Relaxed structures from a DFT study of these cases:
- a Ga vacancy with added H near the interface of Al2SiO5 on GaN(0001)
- a Ga vacancy near the interface of Al2SiO5 on GaN(0001)

They can include metastable forms and reference structures, such as a clean host or a free molecule. Learned potentials proposed many of the starting structures, and made any amorphous part.

A periodic cell (Al30Ga74H5N75O76Si15, charge +4), relaxed in r2SCAN:
275
Lattice="11.4785 0 0 -0.4415 11.47 0 0.5053 -0.5656 23.5528" pbc="T T T"
N 3.61 0.918 0.05
N 4.996 6.279 -0.002
N 0.493 1.666 0.096
N 2.72 3.958 0.093
N 8.105 5.54 0.075
N 10.301 7.838 0.064
N 7.26 8.615 0.055
N 1.007 10.128 0.067
N 9.401 10.873 0.098
Ga 8.473 0.703 0.535
Ga 5.404 1.492 0.497
Ga 3.646 7.526 0.529
Ga 7.592 3.738 0.581
Ga 4.536 4.502 0.556
Ga 1.43 5.29 0.61
Ga 9.9 6.005 0.607
Ga 6.735 6.828 0.605
Ga 5.865 9.827 0.577
Ga 2.829 10.549 0.606
Ga 2.271 2.188 0.697
Ga 10.727 3.002 0.695
Ga 0.597 8.325 0.66
Ga 8.966 9.077 0.725
Ga -0.31 11.376 0.736
N 8.486 0.68 2.52
N 5.416 1.443 2.499
N 3.632 7.553 2.545
N 2.315 2.181 2.634
N 10.709 2.976 2.639
N 7.615 3.739 2.551
N 4.532 4.484 2.55
N 1.437 5.284 2.577
N 9.854 6.036 2.578
N 6.774 6.816 2.57
N 0.58 8.328 2.606
N 5.863 9.878 2.557
N 2.779 10.608 2.588
N 8.979 9.101 2.653
N -0.324 11.375 2.664
Ga 4.995 6.288 3.08
Ga 6.729 0.184 3.185
Ga 3.666 0.916 3.203
Ga 8.926 2.461 3.191
Ga 5.851 3.221 3.161
Ga 2.759 3.992 3.159
Ga 11.16 4.766 3.223
Ga 8.081 5.526 3.173
Ga 1.892 7.048 3.207
Ga 10.296 7.813 3.235
Ga 7.19 8.601 3.192
Ga 4.099 9.327 3.174
Ga 1.022 10.106 3.244
Ga 9.373 10.896 3.239
Ga 0.551 1.694 3.26
N 5.033 6.295 5.049
N 8.087 5.524 5.149
N 6.723 0.183 5.171
N 3.65 0.912 5.191
N 0.555 1.696 5.223
N 8.926 2.463 5.17
N 5.836 3.24 5.166
N 2.746 3.989 5.152
N 11.157 4.755 5.186
N 1.882 7.038 5.181
N 10.299 7.828 5.207
N 7.197 8.615 5.165
N 4.091 9.305 5.198
N 1.009 10.108 5.216
N 9.383 10.902 5.201
Ga 4.511 4.559 5.623
Ga 6.77 6.818 5.704
Ga 3.681 7.48 5.662
Ga 11.596 -0.091 5.831
Ga 8.489 0.687 5.809
Ga 5.402 1.457 5.793
Ga 2.329 2.203 5.789
Ga 10.697 2.974 5.789
Ga 7.611 3.752 5.763
Ga 1.433 5.261 5.791
Ga 9.846 6.039 5.784
Ga 0.589 8.328 5.828
Ga 8.964 9.11 5.799
Ga 5.855 9.86 5.784
Ga 2.776 10.591 5.822
N 4.42 4.835 7.634
N 6.886 6.877 7.676
N 3.769 7.088 7.663
N 11.598 -0.094 7.813
N 8.483 0.689 7.788
N 5.374 1.522 7.775
N 2.327 2.204 7.79
N 10.691 2.979 7.762
N 7.577 3.774 7.751
N 1.419 5.269 7.779
N 9.863 6.048 7.754
N 0.637 8.329 7.822
N 8.991 9.12 7.777
N 5.84 9.864 7.772
N 2.786 10.549 7.822
H 5.99 6.619 8.073
Ga 8.107 5.546 8.331
N 4.218 6.003 8.269
Ga 6.712 0.216 8.399
Ga 3.643 0.906 8.418
Ga 0.515 1.694 8.407
Ga 8.93 2.478 8.378
Ga 5.814 3.315 8.38
Ga 11.133 4.75 8.39
Ga 10.301 7.83 8.394
Ga 7.227 8.642 8.387
Ga 9.379 10.894 8.445
Ga 2.633 3.971 8.452
Ga 1.832 7 8.507
Ga 4.142 9.34 8.49
Ga 0.994 10.129 8.496
N 5.775 3.309 10.312
N 8.058 5.562 10.281
N 10.323 7.817 10.348
N 7.154 8.59 10.329
N 6.693 0.217 10.373
N 3.613 0.903 10.393
N 0.497 1.713 10.374
N 8.95 2.513 10.353
N 2.758 4.018 10.379
N 11.189 4.783 10.357
N 1.995 7.064 10.437
N 4.103 9.272 10.401
N 9.311 10.886 10.433
N 0.943 10.164 10.507
Ga 7.587 3.782 10.814
Ga 5.356 1.482 10.939
Ga 2.273 2.203 10.915
Ga 9.839 6.05 10.903
O 5.009 6.293 10.925
Ga 8.455 0.743 10.988
Ga 10.707 3.028 11.018
Ga 1.456 5.299 11.039
Ga 6.814 6.836 10.983
Ga 0.593 8.325 11.011
Ga 8.94 9.056 11.04
Ga 5.862 9.883 10.991
Ga 11.476 -0.03 11.105
Ga 4.485 4.493 11.123
Ga 2.765 10.58 11.089
Ga 3.678 7.612 11.294
H 8.958 8.729 12.529
O 7.437 3.803 12.675
O 9.724 5.629 12.745
O 8.241 1.127 12.844
O 5.357 1.761 12.814
O 2.183 2.116 12.762
O 7 6.595 12.841
O 0.919 8.021 12.807
O 5.824 9.774 12.806
O 3.093 10.14 12.81
O 11.001 0.512 12.931
O 11.095 3.234 12.917
O 4.087 4.177 12.919
O 1.3 5.474 12.935
O 3.853 7.268 13.221
Al 6.982 2.245 13.417
Al 8.071 5.277 13.418
Al 11.19 4.914 13.507
Al 0.589 1.848 13.577
Al 3.761 2.056 13.669
Al 9.467 0.413 13.968
Al 2.218 6.707 13.953
Al 5.675 7.113 13.953
O 8.164 10.302 14.037
Si 0.347 8.684 14.191
Si 6.524 9.984 14.213
O 0.943 10.18 14.223
Si 2.588 10.555 14.284
O 3.293 0.643 14.523
Si 4.217 4.654 14.474
O 10.271 8.431 14.459
O 6.772 8.393 14.747
O 5.499 5.568 14.753
Al 8.689 8.871 14.974
O 7.094 2.485 15.071
O 4.013 3.14 15.114
O 8.457 4.981 15.051
O 11.113 5.3 15.25
O 2.958 5.492 15.151
O 1.118 7.558 15.154
O 0.753 1.818 15.254
O 5.922 10.971 15.29
O 9.617 0.912 15.574
O 3.181 9.839 15.604
Si 9.68 4.898 16.04
O 8.805 9.415 16.542
Al 1.082 0.787 16.561
Si 6.64 2.535 16.572
Al 0.078 6.811 16.563
O 10.052 3.445 16.704
O 5.273 1.648 16.813
Al 3.565 2.455 16.849
O 0.695 10.544 16.755
Al 6.159 -0.052 16.962
O 1.894 3.52 16.981
O 9.728 6.226 17.011
Al 2.844 5.107 17.056
O 2.743 0.908 17.214
Al 9.462 1.496 17.18
Al 2.825 10.574 17.177
O 6.755 3.935 17.287
O 1.497 6.21 17.442
O 7.561 1.384 17.453
Al 0.255 3.266 17.501
O 11.239 8.185 17.573
O 4.111 3.947 17.741
O 3.92 6.637 17.689
O 11.364 1.451 17.841
O 6.765 6.844 17.797
O 6.707 10.135 17.935
Si 0.482 9.516 17.991
Si 8.315 9.751 18.008
O 4.384 10.811 18.026
O 2.123 9.152 18.181
Al 8.473 6.742 18.344
O 9.416 -0.191 18.387
Si 5.344 6.921 18.54
Al 2.438 7.402 18.458
Al 5.643 4.124 18.632
O 8.584 8.441 18.907
O 9.179 2.496 19.015
O 11.315 4.121 18.951
Al 5.43 10.027 19.238
O 11.386 10.344 19.217
Al 10.865 0.271 19.28
O 8.822 5.241 19.256
O 4.93 8.313 19.279
Al 7.578 1.722 19.422
Si 9.797 4.01 19.506
O 6.248 2.828 19.645
O 5.406 5.614 19.568
O 2.09 6.975 20.049
O 7.039 0.146 20.05
O 10.726 0.949 20.946
O 10.186 3.69 21.123
O 5.343 10.012 21.091
O 7.825 2.102 21.271
O 1.465 2.567 21.312
O 2.345 4.733 21.31
O 9.387 7.277 21.312
O 8.038 9.858 21.331
O 1.79 -0.369 21.356
O 4.668 2.67 21.42
O 6.363 7.515 21.354
O 2.933 9.017 21.398
Si 6.306 2.972 21.503
O 6.744 4.516 21.507
Al 5.692 5.888 21.517
O 0.274 6.002 21.454
Si 2.44 6.362 21.49
O 4.072 6.676 21.526
O 0.235 8.647 21.459
Si 6.748 10.789 21.5
Al 0.49 4.218 21.563
Al 4.614 8.433 21.564
Al 9.528 2.12 21.695
Al 7.947 8.144 21.702
Al 0.889 1 21.792
Al 3.091 3.218 21.788
Si 10.882 7.303 21.85
Si 1.527 9.583 21.837
H 4.056 0.342 22.581
H 8.557 4.98 22.605
H 9.915 10.237 22.63
N 7.197 -0.343 23.27
N 6.367 2.678 23.402
N 2.324 6.516 23.377
N 9.494 1.925 23.531
N 11.695 4.152 23.503
N 4.646 8.736 23.523

A periodic cell (Al30Ga74H5N75O76Si15, charge +2), relaxed in r2SCAN:
275
Lattice="11.4785 0 0 -0.4415 11.47 0 0.5053 -0.5656 23.5528" pbc="T T T"
N 3.61 0.921 0.051
N 0.494 1.667 0.095
N 2.722 3.961 0.096
N 8.103 5.543 0.076
N 10.302 7.839 0.065
N 7.259 8.612 0.058
N 1.009 10.128 0.067
N 9.402 10.872 0.097
Ga 8.476 0.705 0.545
Ga 5.405 1.496 0.509
Ga 7.593 3.74 0.592
Ga 4.538 4.509 0.577
Ga 1.434 5.293 0.631
Ga 9.897 6.007 0.623
Ga 6.728 6.826 0.628
Ga 3.651 7.526 0.556
Ga 5.865 9.826 0.592
Ga 2.83 10.552 0.622
Ga 2.273 2.193 0.711
Ga 10.729 3.002 0.706
Ga 0.6 8.324 0.673
Ga 8.965 9.076 0.737
Ga -0.309 11.377 0.746
N 8.488 0.682 2.518
N 5.418 1.448 2.497
N 7.615 3.74 2.548
N 3.636 7.554 2.547
N 2.318 2.187 2.638
N 10.712 2.978 2.639
N 4.535 4.493 2.553
N 1.442 5.288 2.585
N 9.854 6.037 2.58
N 6.763 6.814 2.578
N 0.583 8.326 2.609
N 5.865 9.881 2.553
N 2.779 10.611 2.587
N 8.978 9.1 2.654
N -0.323 11.376 2.666
Ga 4.989 6.289 3.149
Ga 6.729 0.186 3.197
Ga 3.668 0.918 3.219
Ga 8.927 2.465 3.205
Ga 5.849 3.229 3.186
Ga 2.77 3.998 3.197
Ga 11.164 4.771 3.242
Ga 8.075 5.529 3.197
Ga 1.903 7.052 3.241
Ga 7.187 8.597 3.216
Ga 4.101 9.328 3.198
Ga 0.554 1.696 3.277
Ga 10.297 7.812 3.255
Ga 1.024 10.105 3.261
Ga 9.373 10.893 3.254
N 8.086 5.522 5.146
N 5.019 6.3 5.098
N 6.728 0.188 5.168
N 3.652 0.915 5.192
N 0.559 1.695 5.225
N 8.932 2.463 5.17
N 5.84 3.241 5.161
N 2.76 3.992 5.165
N 11.162 4.759 5.19
N 1.895 7.047 5.194
N 10.296 7.827 5.211
N 7.193 8.618 5.16
N 4.097 9.321 5.18
N 1.01 10.108 5.219
N 9.385 10.899 5.204
Ga 4.526 4.564 5.728
Ga 11.598 -0.093 5.845
Ga 8.492 0.688 5.821
Ga 5.407 1.464 5.805
Ga 2.334 2.208 5.816
Ga 10.702 2.978 5.803
Ga 7.613 3.756 5.78
Ga 1.444 5.266 5.818
Ga 9.837 6.036 5.809
Ga 6.768 6.82 5.795
Ga 3.694 7.508 5.764
Ga 8.954 9.103 5.822
Ga 5.858 9.861 5.803
Ga 2.783 10.591 5.839
Ga 0.587 8.323 5.852
N 4.385 4.724 7.697
N 6.879 6.87 7.682
N 3.678 7.282 7.729
N 11.6 -0.094 7.818
N 8.485 0.69 7.792
N 5.379 1.528 7.776
N 2.326 2.191 7.8
N 10.694 2.972 7.767
N 7.592 3.769 7.755
N 1.413 5.256 7.783
N 9.871 6.035 7.766
N 0.613 8.324 7.829
N 8.991 9.129 7.787
N 5.845 9.869 7.774
N 2.801 10.524 7.823
H 5.431 6.396 8.197
Ga 5.784 3.373 8.342
Ga 8.065 5.585 8.309
Ga 6.702 0.203 8.388
Ga 3.649 0.885 8.402
Ga 0.531 1.697 8.402
Ga 8.926 2.485 8.372
Ga 2.722 4.004 8.404
Ga 11.149 4.749 8.387
N 4.426 6.103 8.366
Ga 1.904 7.005 8.45
Ga 10.295 7.825 8.389
Ga 7.205 8.582 8.36
Ga 4.143 9.186 8.425
Ga 9.377 10.889 8.443
Ga 1.002 10.115 8.48
N 5.779 3.307 10.301
N 8.066 5.555 10.283
N 7.16 8.591 10.327
N 6.695 0.214 10.369
N 3.618 0.899 10.384
N 0.498 1.706 10.377
N 8.951 2.508 10.354
N 2.756 4.011 10.371
N 11.189 4.774 10.362
N 1.99 7.055 10.427
N 10.323 7.815 10.354
N 4.108 9.256 10.38
N 9.316 10.884 10.438
N 0.951 10.156 10.504
Ga 7.583 3.781 10.792
Ga 5.361 1.487 10.912
Ga 2.279 2.205 10.889
Ga 9.84 6.044 10.883
Ga 8.454 0.739 10.973
Ga 10.708 3.022 11.005
Ga 1.464 5.295 11.004
O 5.025 6.279 11.021
Ga 6.821 6.832 10.955
Ga 0.604 8.31 10.987
Ga 8.936 9.05 11.03
Ga 5.854 9.873 10.96
Ga 11.486 -0.039 11.088
Ga 4.478 4.485 11.093
Ga 2.786 10.566 11.055
Ga 3.678 7.595 11.251
H 8.962 8.738 12.529
O 7.446 3.807 12.669
O 9.738 5.638 12.744
O 8.245 1.133 12.84
O 5.364 1.759 12.806
O 2.181 2.109 12.752
O 7.028 6.611 12.835
O 0.943 8.038 12.809
O 5.821 9.789 12.791
O 3.103 10.2 12.803
O 11.006 0.506 12.934
O 11.094 3.232 12.922
O 4.083 4.146 12.916
O 1.306 5.481 12.925
O 3.848 7.288 13.224
Al 6.983 2.252 13.399
Al 8.083 5.286 13.392
Al 11.202 4.916 13.485
Al 0.592 1.847 13.562
Al 3.768 2.085 13.642
Al 2.215 6.728 13.921
Al 5.671 7.117 13.907
Al 9.47 0.417 13.951
O 8.159 10.312 14.03
Si 0.364 8.704 14.185
Si 6.52 9.988 14.195
O 0.957 10.201 14.23
Si 2.602 10.594 14.275
O 3.3 0.683 14.54
Si 4.212 4.663 14.456
O 10.29 8.454 14.466
O 5.493 5.579 14.73
O 6.768 8.398 14.729
Al 8.686 8.87 14.938
O 8.452 4.991 15.037
O 7.093 2.48 15.063
O 4.02 3.152 15.117
O 2.952 5.498 15.139
O 11.117 5.303 15.239
O 1.126 7.572 15.154
O 0.739 1.819 15.25
O 5.924 10.966 15.288
O 9.613 0.898 15.568
O 3.188 9.871 15.599
Si 9.679 4.902 16.017
Al 1.079 0.778 16.546
Al 0.083 6.814 16.541
O 8.791 9.393 16.521
Si 6.633 2.531 16.559
O 10.04 3.442 16.677
O 5.269 1.641 16.807
Al 3.559 2.451 16.822
O 0.692 10.538 16.756
Al 6.155 -0.056 16.953
O 1.89 3.52 16.952
Al 2.841 5.105 17.029
O 9.729 6.223 16.998
O 2.733 0.909 17.218
Al 9.455 1.49 17.165
Al 2.825 10.578 17.175
O 6.74 3.929 17.281
O 7.556 1.382 17.448
O 1.497 6.207 17.433
Al 0.248 3.258 17.456
O 11.244 8.176 17.576
O 4.095 3.938 17.74
O 3.919 6.63 17.682
O 11.358 1.445 17.826
O 6.768 6.834 17.792
O 6.707 10.134 17.93
Si 0.484 9.51 17.99
Si 8.315 9.741 17.987
O 4.384 10.812 18.029
O 2.126 9.147 18.177
Al 8.478 6.736 18.329
O 9.421 -0.203 18.369
Si 5.346 6.913 18.532
Al 2.437 7.392 18.454
Al 5.628 4.114 18.628
O 11.313 4.113 18.91
O 8.589 8.435 18.89
O 9.179 2.492 19.001
O 8.832 5.237 19.248
Al 5.434 10.02 19.233
O 11.386 10.341 19.214
Al 10.864 0.27 19.268
O 4.937 8.309 19.259
Al 7.576 1.726 19.42
Si 9.808 4.005 19.489
O 6.243 2.824 19.641
O 5.403 5.607 19.561
O 2.088 6.971 20.048
O 7.048 0.147 20.052
O 10.728 0.949 20.936
O 10.201 3.684 21.104
O 5.346 10.008 21.082
O 7.831 2.115 21.263
O 1.467 2.567 21.316
O 2.344 4.735 21.311
O 9.388 7.284 21.31
O 8.036 9.851 21.327
O 1.786 -0.371 21.353
O 4.667 2.679 21.415
O 0.263 5.997 21.448
O 6.363 7.516 21.35
O 2.934 9.02 21.392
Si 6.306 2.977 21.511
O 6.747 4.52 21.496
Al 5.692 5.891 21.529
Si 2.446 6.364 21.493
O 4.074 6.681 21.513
O 0.239 8.643 21.458
Si 6.75 10.786 21.502
Al 0.493 4.221 21.583
Al 4.613 8.436 21.583
Al 9.532 2.123 21.695
Al 7.945 8.14 21.716
Al 0.889 0.999 21.796
Al 3.092 3.222 21.799
Si 1.528 9.582 21.844
Si 10.881 7.302 21.856
H 4.055 0.345 22.583
H 8.553 4.988 22.608
H 9.916 10.235 22.63
N 7.198 -0.339 23.265
N 6.367 2.683 23.397
N 2.327 6.519 23.374
N 9.497 1.927 23.525
N 11.697 4.154 23.508
N 5.5 5.716 23.54
N 4.646 8.737 23.524

A periodic cell (Al30Ga74H5N75O76Si15, charge +3, net moment 1 μB), relaxed in r2SCAN:
275
Lattice="11.4785 0 0 -0.4415 11.47 0 0.5053 -0.5656 23.5528" pbc="T T T"
N 3.609 0.92 0.053
N 0.492 1.667 0.096
N 2.72 3.96 0.096
N 8.101 5.542 0.08
N 10.3 7.839 0.065
N 7.257 8.613 0.061
N 1.006 10.129 0.068
N 9.4 10.874 0.097
Ga 8.472 0.705 0.54
Ga 5.403 1.496 0.506
Ga 3.647 7.527 0.546
Ga 7.59 3.739 0.589
Ga 4.535 4.507 0.57
Ga 1.431 5.292 0.622
Ga 9.897 6.007 0.614
Ga 6.727 6.828 0.622
Ga 5.862 9.828 0.585
Ga 2.828 10.551 0.616
Ga 2.27 2.191 0.706
Ga 10.726 3.002 0.7
Ga 0.597 8.325 0.667
Ga 8.964 9.078 0.73
Ga -0.311 11.377 0.741
N 8.485 0.682 2.519
N 5.415 1.449 2.502
N 3.633 7.554 2.55
N 2.315 2.185 2.638
N 10.709 2.977 2.639
N 7.612 3.739 2.552
N 4.532 4.492 2.556
N 1.439 5.287 2.582
N 9.853 6.038 2.578
N 6.763 6.816 2.584
N 0.581 8.328 2.608
N 5.861 9.882 2.556
N 2.779 10.61 2.589
N 8.978 9.102 2.653
N -0.324 11.376 2.665
Ga 4.985 6.289 3.128
Ga 6.727 0.188 3.193
Ga 3.665 0.918 3.214
Ga 8.925 2.463 3.199
Ga 5.846 3.228 3.18
Ga 2.763 3.995 3.182
Ga 11.161 4.768 3.231
Ga 8.079 5.527 3.181
Ga 1.896 7.05 3.227
Ga 10.297 7.813 3.243
Ga 7.188 8.604 3.2
Ga 4.098 9.328 3.191
Ga 9.373 10.897 3.246
Ga 0.551 1.696 3.27
Ga 1.022 10.107 3.254
N 8.089 5.523 5.144
N 5.017 6.3 5.097
N 6.724 0.188 5.17
N 3.651 0.914 5.194
N 0.556 1.697 5.224
N 8.926 2.465 5.17
N 5.832 3.247 5.172
N 2.751 3.991 5.161
N 11.158 4.756 5.185
N 1.887 7.042 5.189
N 10.298 7.829 5.207
N 7.197 8.621 5.159
N 4.094 9.313 5.191
N 1.01 10.109 5.217
N 9.384 10.903 5.202
Ga 4.507 4.561 5.699
Ga 6.775 6.823 5.717
Ga 3.676 7.501 5.734
Ga 11.598 -0.09 5.839
Ga 8.489 0.688 5.817
Ga 5.402 1.463 5.804
Ga 2.331 2.205 5.808
Ga 10.697 2.975 5.798
Ga 7.61 3.755 5.773
Ga 1.435 5.263 5.807
Ga 9.846 6.039 5.792
Ga 0.588 8.327 5.842
Ga 8.963 9.11 5.806
Ga 5.855 9.863 5.796
Ga 2.78 10.592 5.837
N 4.385 4.799 7.704
N 6.922 6.886 7.659
N 3.72 7.215 7.731
N 11.604 -0.094 7.816
N 8.482 0.686 7.79
N 5.377 1.535 7.778
N 2.332 2.2 7.798
N 10.689 2.973 7.765
N 7.585 3.774 7.754
N 1.404 5.258 7.778
N 9.87 6.045 7.756
N 0.63 8.324 7.825
N 8.999 9.124 7.779
N 5.844 9.865 7.773
N 2.804 10.523 7.824
H 5.991 6.598 8.043
Ga 8.111 5.551 8.324
N 4.499 6.127 8.275
Ga 6.7 0.211 8.393
Ga 3.648 0.888 8.408
Ga 0.528 1.699 8.403
Ga 8.925 2.478 8.376
Ga 5.785 3.371 8.356
Ga 2.698 4.004 8.41
Ga 11.142 4.746 8.39
Ga 10.309 7.828 8.393
Ga 7.23 8.641 8.377
Ga 4.143 9.202 8.441
Ga 9.383 10.894 8.444
Ga 1.888 6.994 8.456
Ga 1.005 10.12 8.486
N 5.774 3.306 10.305
N 8.054 5.558 10.278
N 7.151 8.583 10.323
N 6.692 0.211 10.37
N 3.613 0.899 10.386
N 0.494 1.707 10.374
N 8.947 2.507 10.353
N 2.755 4.017 10.37
N 11.181 4.777 10.36
N 1.991 7.053 10.423
N 10.32 7.814 10.351
N 4.103 9.255 10.385
N 9.311 10.879 10.435
N 0.946 10.156 10.502
Ga 7.58 3.776 10.802
Ga 5.356 1.482 10.921
Ga 2.274 2.205 10.895
Ga 9.835 6.047 10.895
Ga 8.451 0.736 10.979
Ga 10.704 3.021 11.01
Ga 1.456 5.295 11.016
O 4.996 6.275 10.97
Ga 6.799 6.827 10.964
Ga 0.601 8.312 10.992
Ga 8.933 9.047 11.035
Ga 5.848 9.874 10.97
Ga 11.481 -0.038 11.094
Ga 4.475 4.475 11.118
Ga 2.778 10.568 11.063
Ga 3.668 7.605 11.278
H 8.941 8.72 12.528
O 7.439 3.802 12.671
O 9.724 5.633 12.745
O 8.241 1.128 12.841
O 5.358 1.758 12.807
O 2.179 2.114 12.751
O 7.001 6.596 12.831
O 0.931 8.026 12.804
O 5.824 9.777 12.794
O 3.098 10.166 12.801
O 11.002 0.506 12.93
O 11.089 3.231 12.918
O 4.081 4.15 12.925
O 1.298 5.474 12.928
O 3.846 7.275 13.226
Al 6.979 2.245 13.407
Al 8.07 5.279 13.405
Al 11.191 4.913 13.494
Al 0.589 1.846 13.566
Al 3.761 2.073 13.652
Al 2.212 6.712 13.937
Al 5.667 7.112 13.931
Al 9.468 0.413 13.957
O 8.161 10.305 14.031
Si 0.355 8.692 14.183
Si 6.521 9.983 14.2
O 0.949 10.188 14.223
Si 2.594 10.573 14.273
O 3.295 0.662 14.525
Si 4.211 4.654 14.471
O 10.279 8.442 14.457
O 5.492 5.571 14.744
O 6.769 8.392 14.734
O 8.449 4.987 15.044
Al 8.687 8.869 14.954
O 7.09 2.481 15.066
O 4.013 3.142 15.12
O 2.95 5.491 15.147
O 0.744 1.817 15.249
O 11.11 5.3 15.243
O 1.118 7.563 15.151
O 5.922 10.964 15.287
O 9.613 0.902 15.569
O 3.183 9.855 15.597
Si 9.675 4.899 16.027
Al 1.077 0.781 16.55
O 8.795 9.401 16.531
Si 6.634 2.531 16.565
Al 0.077 6.812 16.55
O 10.041 3.442 16.69
O 5.269 1.641 16.811
Al 3.56 2.45 16.836
O 0.688 10.539 16.752
Al 6.154 -0.058 16.955
O 1.888 3.518 16.968
Al 2.838 5.103 17.045
O 9.725 6.223 17.004
O 2.735 0.906 17.213
Al 9.456 1.491 17.17
Al 2.823 10.573 17.172
O 6.743 3.93 17.284
O 7.558 1.382 17.45
O 1.493 6.207 17.437
Al 0.247 3.261 17.478
O 11.238 8.179 17.574
O 4.099 3.94 17.743
O 3.916 6.631 17.687
O 11.358 1.447 17.832
O 6.763 6.837 17.795
O 6.705 10.134 17.932
Si 0.48 9.512 17.988
Si 8.312 9.744 17.997
O 4.382 10.808 18.025
O 2.121 9.148 18.176
Al 8.472 6.738 18.336
O 9.417 -0.199 18.377
Si 5.342 6.915 18.537
Al 2.434 7.395 18.456
Al 5.633 4.117 18.631
O 11.31 4.116 18.93
O 8.584 8.437 18.898
O 9.176 2.493 19.01
Al 5.429 10.022 19.235
O 11.385 10.342 19.214
Al 10.862 0.27 19.273
O 8.824 5.239 19.253
O 4.931 8.309 19.27
Al 7.574 1.723 19.422
Si 9.8 4.007 19.498
O 6.243 2.826 19.644
O 5.402 5.609 19.566
O 2.087 6.972 20.049
O 7.042 0.145 20.051
O 10.725 0.949 20.941
O 10.192 3.687 21.114
O 5.342 10.01 21.087
O 7.825 2.107 21.269
O 1.464 2.568 21.315
O 2.342 4.734 21.313
O 9.385 7.281 21.314
O 8.034 9.854 21.332
O 1.787 -0.37 21.355
O 4.666 2.674 21.419
O 6.361 7.515 21.354
O 2.931 9.017 21.395
Si 6.304 2.975 21.508
O 6.744 4.518 21.503
Al 5.69 5.889 21.524
O 0.266 6 21.452
Si 2.442 6.364 21.492
O 4.072 6.678 21.52
O 0.235 8.645 21.459
Si 6.746 10.788 21.502
Al 0.49 4.22 21.574
Al 4.611 8.434 21.575
Al 9.528 2.121 21.695
Al 7.944 8.141 21.712
Al 0.887 1 21.794
Al 3.09 3.22 21.795
Si 1.526 9.582 21.841
Si 10.879 7.303 21.853
H 4.055 0.344 22.584
H 8.549 4.986 22.612
H 9.914 10.238 22.63
N 7.195 -0.34 23.268
N 6.365 2.681 23.402
N 2.325 6.518 23.377
N 9.493 1.927 23.528
N 11.694 4.154 23.506
N 5.498 5.716 23.548
N 4.644 8.736 23.525
